DFT results

r2SCAN+rVV10 predicts that AlMe3 adsorbed on bare anatase TiO2(101) (undissociated, 0.86 molecules/nm²) has a shortest bond from adsorbate C to surface Ti of 2.37 Å, a shortest bond from adsorbate Al to surface O of 1.82 Å and a largest change in Al-C bond length on adsorption of 0.159 Å.

r2SCAN+rVV10 gives the reaction Ca-O + H2O → Ca-OH + H-O of one molecule with one Ca-O bond in amorphous CaMgSi2O6 (at one 2.27 Å bond picked as typical, with the attacked Ca bonded to 6 O, and the leaving O to 1 Si and 2 Ca at angles of 117° and 135° to the bond, at the transition state) (remark: a learned potential made the glass; other bonds change too; the attacked bond doesn't fully break) an imaginary wavenumber with the rest of the glass held still of 686 cm-1, a distance from the attacked Ca to the leaving O of 3.15 Å, a distance from the attacked Ca to the molecule's O of 2.35 Å, a distance from the molecule's O to the transferred H of 2.15 Å and a distance from the leaving O to the transferred H of 0.96 Å.

GGA-PBEsol gives the band of the Ge-H stretch of GeH bonded to Ge and two Si (2 modes per cell) at the reacting site before the step H* + H* → H2(g) (at the two atoms of one dimer (Ge-H and Ge-H)) on otherwise pristine 2×1-reconstructed silicon (001) surface (in-plane cell area of 2.4 nm²) a mean length of the stretching bonds of 1.546 Å.

r²SCAN gives an O atom (bonded to 1 In, 2 Ga and 1 Zn; 3.81 Å from the defect) at interstitial H (charge +1; as a hydroxyl; nearest metals Ga at 2.3 Å, Zn at 2.6 Å, Zn at 2.7 Å, Ga at 2.9 Å and In at 3.1 Å) in InGaZnO4 in a low-density amorphous state at 5.53 g/cm³ (remark: not checked against measurements; a learned potential made the glass; without the cell's charged background, about 0.2 eV higher per unit of positive charge; with the core hole its sign may differ) an initial-state O 1s binding-energy shift (relative to its element's mean in the defect-free film) of 0.67 eV and an initial-state O 1s binding-energy shift (relative to the same atom without the defect) of 0.25 eV.

DD-r2SCAN predicts that O on the N site in beta-Si3N4 (lowest formation energy configuration for each q) (remark: not checked against measurements) has an isotropic principal value of the elastic dipole (positive if it expands the crystal) (charge +1, Fermi level at the valence band top) of -2.1 eV.

RPBE + defect scattering theory predicts that a substitutional Mo impurity in cubic W (Im-3m) (remark: spin-orbit coupling would change it) has a residual resistivity in the dilute limit of 0.071 μΩ cm per at.%.

PBE0-D3(BJ)//ωB97X-D3(BJ) predicts that dissociative electron attachment to gas-phase NiOCl yielding NiO⁻ + Cl (remark: not checked against measurements; a ground state's spin is unsure) has a thermochemical threshold energy at 0 K of 2.22 eV.

HSE predicts that Fe on the Zr site in monoclinic ZrO2 (P21/c) (lowest formation energy configuration for each q) (remark: the spin is unsure; the supercell may bias an open shell's anisotropy; not checked against measurements) has a lowest principal value of the elastic dipole (positive if it expands the crystal) (charge 0) of -11.2 eV, a middle principal value of the elastic dipole (positive if it expands the crystal) (charge 0) of -3.7 eV and a highest principal value of the elastic dipole (positive if it expands the crystal) (charge 0) of 0.7 eV.

r2SCAN ΔSCF on HSE06 geometries predicts that an O atom (bonded to 2 Si at 1.62 to 1.66 Å with an angle of 121°; 3.3 Å from the defect's centre; 1.8 Å into the Si from the interface) at a Si dangling bond (backed by three Si, a model of the Pb1 centre) (charge +1; 1.4 Å into the Si from the interface) in a stack of Si4O5N2/Si(001) stack (remark: atoms' shifts narrowly missed their lab check; one small model of the interface) has a core-level O 1s binding-energy shift (relative to the same atom without the defect) of 0.44 eV.

CCSD(T)//ωB97X-D3(BJ) gives the gas-phase dissociative electron attachment e⁻ + Ni(EtCp) → Ni⁻ + EtCp (remark: not checked against measurements) a thermochemical threshold energy at 0 K of 2.03 eV.

HSE06 ΔSCF gives an O atom (bonded to 3 In at 2.05 to 2.16 Å; 2.5 Å from the defect's centre; 2.7 Å into the amorphous In2O3 from the interface) at an O vacancy with added NH (charge +2; 1.3 Å into the amorphous In2O3 from the interface) in a stack of amorphous HfO2 on amorphous In2O3 (remark: atoms' shifts narrowly missed their lab check; one small model of the interface; includes a wider rearrangement of the stack) a core-level O 1s binding-energy shift (relative to the mean line inside the amorphous In2O3 without the defect) of 0.04 eV.

rev-vdW-DF2 gives the sublimation Hf2(C5H12N3)6Cl2(s) → Hf2(C5H12N3)6Cl2(g) (C5H12N3 has SMILES CN(C)C(=[N-])N(C)C) (molecular crystal, sp. gr. P-1, Z(primitive) = 1) (remark: this method missed its lab check on differences between like compounds; this functional's sublimation energies depend on the pseudopotentials) a static sublimation energy (no vibrations) of 252.4 kJ/mol, a sublimation enthalpy at 298 K (estimated as the static energy minus 2RT) of 247.4 kJ/mol, an energy to separate the crystal into unrelaxed molecules of 264.4 kJ/mol and an energy change of a free molecule on relaxing from its shape in the crystal of -12.0 kJ/mol.

binary-encounter-Bethe (BEB) theory on Hartree-Fock orbitals with an ωB97M-V threshold gives gaseous TiMeF2 (name: difluoro(methyl)titanium) (remark: not checked against measurements; Hartree-Fock's electronic state may differ from DFT's) an electron-impact ionization rate coefficient (Maxwellian electrons, kT = 2 eV) of 1.5e-16 m³/s, an electron-impact ionization rate coefficient (Maxwellian electrons, kT = 3 eV) of 1.1e-15 m³/s, an electron-impact ionization rate coefficient (Maxwellian electrons, kT = 5 eV) of 7.8e-15 m³/s and an electron-impact ionization rate coefficient (Maxwellian electrons, kT = 10 eV) of 4.5e-14 m³/s.

r2SCAN + T-matrix and Boltzmann transport predicts that interstitial H in BN (F-43m) (neutral, 1 unpaired electron) (remark: this method missed its lab check; leaves out scattering by the defect's spin or reorientation) has a threshold defect concentration (lowering the lattice thermal conductivity at 300 K by 10%) of 1.5e+19 cm⁻³ and a threshold defect concentration (lowering the lattice thermal conductivity at 300 K by 50%) of 2.6e+20 cm⁻³.

transition-state theory on RPBE predicts that Ru/Co(0001) (single adatom, 3% biaxial compression) (remark: not checked against measurements) has a rate per path of hopping in the easiest direction (25 °C) of 4.2e+10 s⁻¹ and a rate per path of hopping in the easiest direction (100 °C) of 9e+10 s⁻¹.

HSE06 + Boltzmann transport with a constant mean free path predicts that tetragonal HgPd5Se (P4/mmm) (after r2SCAN structural relaxation) (remark: the same calculation in r2SCAN missed its lab check) has an apparent carrier density from the size of the mean Hall coefficient at 295 K of 0.929 ×10²² cm⁻³ and a Hall mobility at 295 K per nm of mean free path of 2.30 cm²/(V s).

LAK on r2SCAN geometries predicts that an O atom (bonded to 4 Zn; 3.05 Å from the defect) at an O vacancy (charge +2; the missing O was bonded to 4 Zn; nearest metals Zn at 2.1 Å, Zn at 2.5 Å, Zn at 2.6 Å, Zn at 2.7 Å and Zn at 3.7 Å) in a-InZnO (In:Zn = 1:5) (remark: such values missed their lab check; a learned potential made the glass; includes a lasting rearrangement of the glass) has a quadrupole coupling C_Q of ¹⁷O of 1.93 MHz.

r2SCAN+rVV10 predicts that the reaction O-H* + Hf(NMe2)4 → O-Hf(NMe2)3* + HNMe2 (Hf(NMe2)4 = tetrakis(dimethylamido)hafnium) at a full inhibitor layer of butylphosphonic acid (bound by BuPO3H2 + OH* → PC4H10O3* + H2O; 0.7 per nm²) on SiOCH, modeled as methylated amorphous SiO2 with 2.8 Si-CH3 and 1.4 OH per nm² (A = 1.45 nm² per cell) (remark: not checked against measurements; one patch of a glass that a learned potential made; the slab may have a lower form; the top may be a constrained point on the way into the layer) has a transition-state energy (relative to the separated reactants) of -0.36 eV.

ωB97M-V//ωB97X-D3(BJ) predicts that the gas-phase ion-pair formation e⁻ + SbH2(NH2) → SbH2⁺ + NH2⁻ + e⁻ (remark: not checked against measurements) has a thermochemical threshold energy at 0 K of 10.50 eV.

rev-vdW-DF2//r2SCAN+rVV10 gives the etch reaction YF3(s) + CH4(g) → YF2(CH3)(g) + HF(g) of YF3(s) (Pnma) (remark: only r2SCAN+rVV10 has a lab check's verdict) an overall reaction energy per atom removed of 6.79 eV.

r2SCAN+rVV10 gives one NH3 molecule in amorphous-phase Si4O5N2 (at rest in the deepest energy well of a single cell, centered 2.43 Å from the closest atom of the undisturbed matrix, with a closest contact of 1.84 Å between N and Si) (remark: a learned potential made the glass; bonds of the glass change) a harmonic wavenumber of the guest with the glass held still (highest mode) of 3420 cm-1, a harmonic wavenumber of the guest with the glass held still (2nd highest mode) of 3370 cm-1, a harmonic wavenumber of the guest with the glass held still (3rd highest mode) of 3290 cm-1, a harmonic wavenumber of the guest with the glass held still (4th highest mode) of 1610 cm-1, a harmonic wavenumber of the guest with the glass held still (5th highest mode) of 1590 cm-1 and a harmonic wavenumber of the guest with the glass held still (6th highest mode) of 1370 cm-1.

GGA-PBEsol gives Ca:Hf0.5Zr0.5O2 in the antipolar Pbca phase, 3.12 cation% Ca, with compensating V_O on 1.56% of O sites (fully relaxed Zr16Hf15CaO63 supercell, one special quasi-random structure) (remark: not checked against measurements) a calculated band gap (counting any defect levels) of 3.81 eV.

RPBE//rev-vdW-DF2 predicts that the reaction cyclo[C(CH2CH3)CH2CHCHCHCH]* → PhEt* + H* on Ru(0001) (PhEt: ethylbenzene) has an activation barrier from the adsorbed reactant of 0.39 eV.

r2SCAN+rVV10 gives polar orthorhombic HfO2 (space group Pca2_1) with 6.25% of the cations replaced by Y and 6.25% by Nb (fully relaxed Hf28Y2Nb2O64 supercell, one special quasi-random structure) a volume per cation site of 33.32 Å³ and a mean polar displacement of the anions from their fluorite sites of 0.285 Å.

scalar-relativistic r2SCAN gives an isolated pair of neutral H and Cu atoms (lowest electronic state found, classical scattering by the repulsive part of the potential, by centre-of-mass energy) (remark: not checked against measurements) a momentum-transfer cross section (at 100 eV) of 0.713 Å², a momentum-transfer cross section (at 300 eV) of 0.340 Å², a momentum-transfer cross section (at 1000 eV) of 0.125 Å² and a momentum-transfer cross section (at 3000 eV) of 0.0379 Å².

r²SCAN predicts that F on O's site in amorphous In-Zn oxide (In:Zn = 5:1) (charge +1, as a fluoride ion, with F bonded to Zn at 2.21 Å, In at 2.36 Å, In at 2.43 Å, In at 2.62 Å) (remark: a learned potential made the glass) has a highest harmonic wavenumber of the defect's atoms, with the host held of 287 cm-1 and a Bader charge of that F of -0.82 e.

r2SCAN+rVV10 predicts that wz-AlN with a cation-site Sc concentration of 45.8% (unstressed single-domain crystal, disorder represented by a single Al26Sc22N48 quasirandom cell) (remark: uncertain, as one strain is very soft) has a piezoelectric constant d31 of -24.7 pm/V and a piezoelectric constant d15 of -1.6 pm/V.

HSE predicts that an N vacancy near the interface of pseudomorphic Al0.5Ga0.5N on GaN(0001) (interface 2: N-polar GaN(000-1) against Al0.5Ga0.5N, site 6.2 Å into GaN with 4 Ga neighbours) (remark: one site in one model; this method missed its lab check) has an isotropic Ga-69 hyperfine coupling of the atom with the most spin (charge state +2) of 71.8 MHz.

DD-r2SCAN + one-dimensional multiphonon theory with HSE06 coupling predicts that a defect pair of C on the O site and H in an interstitial position in monoclinic HfO2 (O site with 4 Hf ligands, mean bond length 2.20 Å, net spin moment 1 μB when the charge is 0 and 0 μB when it is -1, metastable geometry at charge 0) (remark: one charge is never the lowest (negative U); the host also self-traps holes; other routes probably dominate; such values missed their lab check badly, and real capture can be far faster) has a direct multiphonon capture cross-section at 300 K (hole capture at charge -1) of 1.7e-23 cm².

r²SCAN predicts that an O atom (bonded to 2 Ga; to 2 Ga and 1 Zn without the defect; 3.57 Å from the defect) at interstitial H (charge -1; as a hydroxyl; nearest metals Ga at 2.3 Å, Zn at 2.5 Å, Zn at 2.8 Å, Zn at 2.9 Å and Zn at 3.0 Å) in a-GaZnO (Ga:Zn = 1:1) (remark: not checked against measurements; a learned potential made the glass; metals trap two of the electrons, and in HSE06 such forms are almost never as stable as charge +1; includes a lasting rearrangement of the glass; without the cell's charged background, about 0.2 eV higher per unit of positive charge; with the core hole its sign may differ) has an initial-state O 1s binding-energy shift (relative to its element's mean in the defect-free film) of -0.39 eV and an initial-state O 1s binding-energy shift (relative to the same atom without the defect) of -0.30 eV.

r2SCAN-D4/SMD//B3LYP-D4 gives the aqueous cleavage of the Si-O bond of SiF3-OAs(OH)2 (a cluster model of arsenic-doped oxide) by F⁻ (3 further explicit waters, etchant at 1 mol/L, associative path) (remark: this method missed its lab check) a Gibbs energy barrier at 25 °C (largest rise from the reactants or any minimum reached first) of 26.0 kJ/mol and a log10 of the Eyring rate per bond in s⁻¹ (25 °C, 1 mol/L of etchant) of 8.2.

ωB97M-V//ωB97X-D3(BJ) predicts that gaseous CHF2CF2CH2F (name: 1,1,2,2,3-pentafluoropropane) has an adiabatic ionization energy of 11.21 eV.